| formula | symmetry | system | method | remark | result |
|---|---|---|---|---|---|
| Mn3Zn11 | Immm | -1% biaxial strain in the (001) plane | MACE-MPA-0 (machine-learned potential) | - | mean atomic volume 14.7 A^3/atom |
| Co3CuAl4 | No. 123 | - | revTPSS | - | electronic DOS in a window of about ±0.2 eV centered on the Fermi energy 0.373 states/eV per atom |
| SnTiSe2Te2 | P3m1 | at 1.5 GPa | rev-vdW-DF2 | - | computed band gap 0.00 eV |
| H8P2ClF | No. 216 | - | PET-MAD-S 1.6+D3(BJ) (machine-learned potential) | - | heat of formation -0.33 eV per atom |
| Co2PtCu8 | C2/m | - | PBEsol | - | electronic DOS in a window of about ±0.4 eV centered on the Fermi energy 0.680 states/eV per atom; spin polarization P close to the Fermi level -49.97 %; max. atomic spin moment m_s 1.558 Bohr magnetons |
| Cs2Mg2Zn6As3P3 | Fmm2 | Fmm2 order with 47% unlike pairs | PET-OMat-S (machine-learned potential) | - | heat of formation -0.41 eV per atom |
| Mn2Co4AlGe | No. 123 | -1.5% uniaxial strain along [001] | PBEsol | - | magnetization M 1.13 μB/atom |
| YPd2Zn | No. 194 | - | HSE06 | - | computed band gap 0.00 eV |
| MoMnCo6 | No. 187 | - | r2SCAN | doubtful | computed band gap 0.00 eV |
| ScTiRu | No. 47 | - | r2SCAN-L | - | heat of formation -0.40 eV per atom |
| BaMgCu2P2 | No. 164 | - | SevenNet-0 (machine-learned potential) | - | bulk modulus 81 GPa |
| V3Cu | No. 65 | - | PBEsol | - | electronic DOS in a window of about ±0.2 eV centered on the Fermi energy 0.915 states/eV per atom; mean Fermi velocity ⟨v_F⟩ 3.216 10⁵ m/s; Hill-averaged shear modulus G_H 57.55 GPa; Hill-averaged Young's modulus 156.7 GPa; polycrystalline Poisson's ratio ν (Hill average) 0.361; longitudinal sound velocity v_l (polycrystalline) 6.077 km s⁻¹ |